r2SCAN ΔSCF on r2SCAN+rVV10 geometries gives a surface Al atom (bonded to 3 O, and to P of the adsorbate; 0.3 Å above the adsorbate-free surface's top heavy atom) beside intact adsorbed PH3 on bare α-Al2O3(0001) (coverage 0.73 per nm²) (remark: its lab check passed, but had no case like this) a XPS chemical shift of Al 2p3/2 from the substrate component of -0.24 eV, an initial-state part of BE(Al 2p3/2) − BE(substrate Al 2p3/2) of -0.49 eV and a final-state contribution to the Al 2p3/2 core-level shift relative to the substrate peak of 0.25 eV.
HSE06-D3(BJ)//r2SCAN+rVV10 predicts that the etch step (*Ge)SiH3 → *GeH + SiH2(g) (SiH2 leaving; once the site has reacted with 2 H2) on (2×1) Si0.5Ge0.5(100) with one hydrogen atom chemisorbed on each atom of the surface dimers (before its 1.48 and 2.39 Å bonds break, the reacting Si has bonded neighbors H at 1.48, 1.48, 1.49 Å and Ge at 2.39 Å, simulation cell area 1.22 nm²) (remark: its k-points omit Γ, so the gap may be too wide; may include the relief of strain in an etched pit; one random arrangement of the alloy) has a theoretical thin-slab band gap including surface states after the reaction step and removal of any gaseous product of 2.21 eV, a highest occupied orbital energy ε_HOMO of the slab relative to E_vac (post-step, any volatile product removed) of -5.30 eV and a vacuum-aligned lowest unoccupied level of the product slab, free of gaseous products of -3.09 eV.